At the DFT (r2SCAN) level, the defect pair of aluminum and off-center chlorine, each replacing one ruthenium atom, in hexagonal elemental ruthenium (Ru) (P63/mmc) (96-site supercell, 3.57 Å apart, on lattice sites 3.79 Å apart, sharing 2 host neighbours, Cl beside 3 Ru) (remark: this method missed its lab check on indium's pairs in Cu and Ag; may include binding to the vacancy beside Cl; the interaction reaches far, so further shells and periodic images may matter) shows an E_bind (> 0 attractive, < 0 repulsive) of -0.058 eV.

At the PBEsol on rescaled r²SCAN geometries level, the Al_Mo-H_i pair in cubic molybdenum (Mo) (Im-3m) (108-site supercell, 1.81 Å apart, sharing 2 host neighbours, H beside 3 Mo) (remark: not checked against measurements) shows an E_bind (> 0 attractive, < 0 repulsive) of 0.039 eV.